{"formula": "amorphous SiO2 surface with an OH density of 4.1 nm⁻²", "case": "reaction Mo(MeCp)(CO)2(NO) → Mo(MeCp)(CO)(NO)* + CO (Mo(MeCp)(CO)2(NO) = dicarbonyl(methylcyclopentadienyl)(nitrosyl)molybdenum), 1.45 nm² cell, gas at 10 Pa", "xc": "transition-state theory on r2SCAN+rVV10", "remark": "this method missed its lab check on sticking probabilities; a lower path may exist; one patch of a glass that a learned potential made; the slab has a lower form; with estimated vibrations", "log10 of the prefactor of the reaction from the adsorbed state in s⁻¹ (250 °C)": 13.3, "log10 of the rate constant of the reaction from the adsorbed state in s⁻¹ (250 °C)": -5.2}
{"formula": "β-Si3N4(0001) with 6.0 OH and 6.0 NH per nm²", "case": "reaction O-H* + Ru(PhEt)(Et-chd) → O-Ru(Et-chd)(PhEt·H)* (Ru(PhEt)(Et-chd) = (1-ethyl-1,4-cyclohexadiene)(ethylbenzene)ruthenium), 1.50 nm² cell, gas at 10 Pa", "xc": "transition-state theory on r2SCAN+rVV10", "remark": "this method missed its lab check on sticking probabilities; a lower path may exist; the slab has a lower form; with estimated vibrations", "log10 of the prefactor of the reaction from the adsorbed state in s⁻¹ (250 °C)": 12.5, "log10 of the rate constant of the reaction from the adsorbed state in s⁻¹ (250 °C)": -0.4}